Simulation summary

CuH2N [I-4], at a pressure of 2 GPa by PBEsol -> atomic volume 9.4 Å3/atom
Cu4BiAs [P4mm] by PBEsol -> atomic volume 15.5 Å3/atom